DFT results

At the HSE06+SOC level, CB electrons in BiGeF5 in P1, No. 1 shows a S at carrier concentration 1e+18 cm⁻³ and T = 300 K of -612 μV/K, a S at carrier concentration 1e+19 cm⁻³ and T = 300 K of -414 μV/K, a S at carrier concentration 1e+20 cm⁻³ and T = 300 K of -226 μV/K and a S at carrier concentration 1e+21 cm⁻³ and T = 300 K of -71 μV/K.

According to HSE06+SOC, valence-band holes in NaBa3TaO6 in R-3c, No. 167 (remark: The holes are so heavy that they may hop rather than move in bands, which the calculation assumes) has a S at carrier concentration 1e+18 cm⁻³ and T = 300 K of 760 μV/K, a S at carrier concentration 1e+19 cm⁻³ and T = 300 K of 561 μV/K, a S at carrier concentration 1e+20 cm⁻³ and T = 300 K of 363 μV/K and a S at carrier concentration 1e+21 cm⁻³ and T = 300 K of 165 μV/K.